Simulation summary

When AlCuPd2 (I4/mmm) is calculated with HSE, the N(E) within ~0.2 eV of EF is 0.189 states/eV per atom and the average Fermi velocity is 12.56 10⁵ m/s.